Simulation summary

Compound & System & Functional & Remark & ¹¹⁵In quadrupole coupling C_Q (eQV_zz/h) [MHz] \\
\hline
low-density amorphous InGaZnO4 (4.75 g/cm³) & In atom (bonded to 5 O; 3.43 Å from the defect) at an O vacancy holding one H (charge -1; as H on metal; the missing O was bonded to 2 In and 1 Ga; nearest metals Ga at 1.6 Å, In at 2.3 Å, Ga at 3.3 Å, In at 3.6 Å and In at 3.7 Å) & LAK on r²SCAN geometries & such values missed their lab check, which had only other elements; a learned potential made the glass; metals trap two of the electrons, and in HSE06 such forms are almost never as stable as charge +1 & 77 \\